compound & space group & case & theory & remark & result \\
\hline
interstitial H in a-InGaZnO$_{4}$ at a reduced density of 4.75 g/cm³ & - & 168-atom supercell, sample 3, E$_{F}$ at the CBM, referenced to ½H$_{2}$ & HISS & a learned potential made the glass; the activation energy is too high, to judge by measurements & E$_{form}$,min + E$_{mig}$ (long-range), charge +1 0.82 eV \\
polar orthorhombic HfO$_{2}$ & Pca2$_{1}$, no. 29 & Lu incorporated on the Hf sublattice (LuHf), charge 0, spin 1/2, about C1 symmetry, nucleus: O with 3 Hf at 2.12 to 2.24 Å and 1 O at 2.34 Å, with the most spin & DFT-HSE06 & a lower, rearranged state exists; the defect's images may have set the spin's place; the electron may be partly the host's own & spin-up minus spin-down p occupation in the atom's PAW sphere 0.442 electrons \\
surface step Ni(CO)$_{4}$(ads) → Ni(CO)$_{3}$(ads) + CO(ads) on Al/Ni-terminated NiAl(110) with a preadsorbed C$_{2}$H$_{5}$ coverage of 4.3 nm⁻² & - & in-plane cell area 0.94 nm² & harmonic transition-state theory on optB88-vdW//rev-vdW-DF2 & the same calculation in rev-vdW-DF2 missed its lab check on clean surfaces' barriers; the layer rearranges into a higher form than its reference, and a lower one may exist; any barrier to entering the layer is left out; may be too fast, as any rise to the separated fragments isn't counted & log10 of the reactive sticking coefficient at 300 °C, neglecting site blocking by the layer -0.5 \\
a-InGaO (In:Ga = 1:5) & - & O atom (bonded to 3 Ga; 3.14 Å from the defect) at interstitial H (charge -1; as a hydroxyl; nearest metals Ga at 2.2 Å, Ga at 2.3 Å, Ga at 2.3 Å, Ga at 2.6 Å and Ga at 2.7 Å) & DFT-r2SCAN & not checked against measurements; a learned potential made the glass; metals trap two of the electrons, and in HSE06 such forms are almost never as stable as charge +1; includes a lasting rearrangement of the glass; without the cell's charged background, about 0.2 eV higher per unit of positive charge; with the core hole its sign may differ & initial-state oxygen 1s core-electron binding energy minus its mean value in the film without defects 0.15 eV; O 1s BE shift (initial state only, same atom, defective minus pristine) 0.09 eV \\